{"formula": "non-crystalline 69.5In₂O₃–30.5SnO₂ (mol%)", "xc": "r2SCAN+rVV10", "remark": "a learned potential made the glass", "density [g/cm³]": 6.841, "Young's modulus [GPa]": 110, "mean coordination of the cations": 5.65, "mean bond length [Å]": 2.140, "formation energy [eV/atom]": -1.78}
{"formula": "non-crystalline 63HfO₂–30ZrO₂–7MgO (mol%)", "xc": "r2SCAN+rVV10", "remark": "a learned potential made the glass", "density [g/cm³]": 7.860, "Young's modulus [GPa]": 140, "mean coordination of the cations": 6.24, "mean bond length [Å]": 2.104, "formation energy [eV/atom]": -3.66}
{"formula": "non-crystalline 28.6Sc₂O₃–49.6HfO₂–21.8La₂O₃ (mol%)", "xc": "r2SCAN with HSE06's shift", "remark": "a learned potential made the glass", "calculated Tauc gap [eV]": 5.31, "refractive index at 633 nm": 2.087}
{"formula": "amorphous Hf66Zr22Al12 oxide", "xc": "r2SCAN", "remark": "a learned potential made the glass", "static dielectric constant": 20.0}
{"formula": "non-crystalline 46Ga₂O₃–54ZnO (mol%)", "xc": "r2SCAN", "remark": "a learned potential made the glass", "static dielectric constant": 11.4}
{"formula": "amorphous Si78Mg22 oxynitride with 32% N", "xc": "HSE06", "remark": "a learned potential made the glass", "calculated gap with tail states [eV]": 4.32}
{"formula": "non-crystalline Si₀.₈₄B₀.₁₆O₀.₇₃₁N₀.₇₉₂", "xc": "r2SCAN+rVV10", "remark": "a learned potential made the glass", "density [g/cm³]": 2.677, "Young's modulus [GPa]": 153, "mean coordination of the cations": 3.83, "mean bond length [Å]": 1.660, "formation energy [eV/atom]": -1.80}
{"formula": "non-crystalline Ge₃₂Sb₂₇Se₄₁", "xc": "r2SCAN", "remark": "a learned potential made the glass", "static dielectric constant": 24.9}
{"formula": "non-crystalline 36.9Nb₂O₅–27Ta₂O₅–36.1HfO₂ (mol%)", "xc": "r2SCAN", "remark": "a learned potential made the glass", "static dielectric constant": 20.3}
{"formula": "non-crystalline 20.5Ta₂O₅–36.1GeO₂–31.3TiO₂–12ZrO₂ (mol%)", "xc": "r2SCAN+rVV10", "remark": "a learned potential made the glass", "density [g/cm³]": 5.291, "Young's modulus [GPa]": 78.5, "mean coordination of the cations": 5.07, "mean bond length [Å]": 1.909, "formation energy [eV/atom]": -2.76}
{"formula": "amorphous Sb23Te67Se10", "xc": "r2SCAN with HSE06's shift", "remark": "a learned potential made the glass", "refractive index at 1550 nm": 4.638}
{"formula": "non-crystalline 89Ta₂O₅–11Y₂O₃ (mol%)", "xc": "r2SCAN with HSE06's shift", "remark": "a learned potential made the glass", "calculated Tauc gap [eV]": 4.63, "refractive index at 633 nm": 2.092}
{"formula": "non-crystalline 93SiO₂–7P₂O₅ (mol%)", "xc": "r2SCAN with HSE06's shift", "remark": "a learned potential made the glass", "calculated Tauc gap [eV]": 7.91, "refractive index at 633 nm": 1.477}
{"formula": "non-crystalline 66.7SiO₂–22.7La₂O₃–10.7P₂O₅ (mol%)", "xc": "r2SCAN with HSE06's shift", "remark": "a learned potential made the glass", "refractive index at 633 nm": 1.703}
{"formula": "non-crystalline Ge₃₅As₃₀S₃₅", "xc": "r2SCAN", "remark": "a learned potential made the glass", "static dielectric constant": 13.9}
{"formula": "amorphous Si8Sb7Se76.5Te8.5", "xc": "a learned potential", "density [g/cm³]": 4.238, "number density [atoms/nm³]": 31.11}